First-principles data

TlSbO2 (space group No. 15) / DFT (r2SCAN) / magnetic moment: 0.00 μB per atom
KCoO2 (space group P63/mmc) / r²SCAN+U / magnetic moment: 0.00 μB per atom
HgBeTe2 (space group No. 112) / r²SCAN+rVV10 / magnetic moment: 0.00 μB per atom
Y2O2S (yttrium oxysulfide) (space group No. 71) / DFT (r2SCAN) / magnetic moment: 0.00 μB per atom
RbSc13Ti6S32 (space group P-1) / r²SCAN+rVV10 / magnetic moment: 0.00 μB per atom
Sr3Pb4Cu2S8 (space group No. 2) / DFT (r2SCAN) / magnetic moment: 0.00 μB per atom
BaNiSi (space group P213) / DFT (r2SCAN) / magnetic moment: 0.00 μB per atom
Al3O4(OH) (space group No. 1) / DFT (r2SCAN) / magnetic moment: 0.00 μB per atom
CsHf10RhZn3Bi4 (space group No. 99) / DFT (r2SCAN) / magnetic moment: 0.00 μB per atom
InBi3 (space group No. 122) / r²SCAN+rVV10 / magnetic moment: 0.00 μB per atom
Li2Gd4Bi8O19 (space group No. 5) / DFT (r2SCAN) / magnetic moment: 0.00 μB per atom
Li2HgSiSe4 (space group No. 4) / r²SCAN+rVV10 / magnetic moment: 0.00 μB per atom